CaYMoO4 (Imma)
functional: r²SCAN+U
theoretical least direct gap: 3.13 eV